Simulation summary

| Formula | System | Functional | Remark | Result |
|---|---|---|---|---|
| non-crystalline InGaZnO₄ | Zn atom (bonded to 4 O; to 5 O without the defect; 2.67 Å from the defect) at an O vacancy (charge 0; the missing O was bonded to 2 Ga and 1 Zn; nearest metals Ga at 2.3 Å, Zn at 2.7 Å, Ga at 3.1 Å, Ga at 3.2 Å and Zn at 3.5 Å) | r2SCAN meta-GGA | such values missed their lab check; a learned potential made the glass; includes a lasting rearrangement of the glass | ⁶⁷Zn quadrupole coupling constant (C_Q) -26.2 MHz; η (EFG) 0.55 |
| amorphous In-Ga-Zn oxide (In:Ga:Zn = 1:3:6) | Zn atom (bonded to 4 O; 3.08 Å from the defect) at interstitial H (charge +1; as a hydroxyl; nearest metals Zn at 2.5 Å, Zn at 2.5 Å, In at 2.7 Å, Ga at 2.9 Å and Zn at 3.0 Å) | HSE06 on r2SCAN geometries | such values missed their lab check; a learned potential made the glass; the structure isn't a minimum in HSE06 | ⁶⁷Zn quadrupole coupling constant (C_Q) 34.4 MHz |
| a-InZnO (In:Zn = 1:3) | Zn atom (bonded to 4 O at 1.94 to 2.02 Å) (the 3rd highest in coupling of 3 such), quenched sample no. 4, free of defects | r2SCAN with semicore states | such values missed their lab check; a learned potential made the glass | ⁶⁷Zn quadrupole coupling constant (C_Q) 15.1 MHz |